DFT results

DD-PBE0 on HSE06 geometries predicts that a substitutional iron impurity in diamond cubic silicon (charge 0, spin 2, about Cs symmetry, nucleus: Si with 4 Si at 2.35 to 2.36 Å, 5.94 Å from the atom with the most spin, mean of 2 alike) (remark: the isotropic part lacks core polarization) has a ²⁹Si a$_{iso}$ of -3.83 MHz and an anisotropic ²⁹Si hyperfine constant b (A∥ = a + 2b) of -0.73 MHz.

PBEsol on HSE06 geometries predicts that a vacancy–oxygen defect pair (v$_{\mathrm{Si}}$–O$_{\mathrm{C}}$) in 4H-silicon carbide (4H polytype, charge -1, spin 1/2, on the hexagonal site of C and the quasi-cubic site of Si, about C1 symmetry, nucleus: Si with 4 C at 1.83 to 1.91 Å, 1.83 Å from the atom with the most spin) (remark: the isotropic part lacks core polarization) has a ²⁹Si a$_{iso}$ of 21.4 MHz and an anisotropic ²⁹Si hyperfine constant b (A∥ = a + 2b) of 0.26 MHz.

r2SCAN on HSE06 geometries gives an oxygen–carbon defect pair (O$_{\mathrm{i}}$–C$_{\mathrm{Si}}$) in α-quartz silica (charge +1, spin 1/2, about C1 symmetry, nucleus: Si with 4 O at 1.61 to 1.62 Å, 2.97 Å from the atom with the most spin) (remark: the isotropic part lacks core polarization) a ²⁹Si a$_{iso}$ of 0.25 MHz and an anisotropic ²⁹Si hyperfine constant b (A∥ = a + 2b) of -0.48 MHz.

r2SCAN on HSE06 geometries gives an oxygen–magnesium defect pair (O$_{\mathrm{N}}$–Mg$_{\mathrm{Si}}$) in beta-silicon nitride (charge 0, spin 1/2, on the N site with 3 Si at a mean 1.74 Å, about C1 symmetry, nucleus: Si with 4 N at 1.72 to 1.74 Å, 1.74 Å from the atom with the most spin, the higher in isotropic coupling's size of 2 such) (remark: the isotropic part lacks core polarization) a ²⁹Si a$_{iso}$ of 27.6 MHz and an anisotropic ²⁹Si hyperfine constant b (A∥ = a + 2b) of 0.23 MHz.